Computed values

Crystal & Theory & Remark & Result \\
\hline
decomposition of adsorbed C2H6 to adsorbed C2H5 and adsorbed H on the silicon-terminated (10-11) face of hexagonal MoSi2 & harmonic transition-state theory on RPBE//rev-vdW-DF2 & - & log10 of the site-normalized backward rate constant in s⁻¹ at unit coverages, 300 °C -2.7; reactive sticking coefficient at 300 °C (log10) -18.6 \\
*HCOOH + *F → *HCOO + *HF on Rh(111) & harmonic transition-state theory on RPBE//rev-vdW-DF2 & a lower minimum than the products' lies just after the saddle & log10 of the site-normalized backward rate constant in s⁻¹ at unit coverages, 300 °C 6.9 \\